Computed values

gaseous OsMe3⁺, triplet, cation of: trimethylosmium by ωB97X-D3(BJ) -> shortest Os–C bond length (central atom to ligand) 1.983 Å, longest centre–ligand distance r$_{max}$(Os–C) 2.000 Å, smallest carbon–osmium–carbon angle 109 °, largest carbon–osmium–carbon bond angle 110 °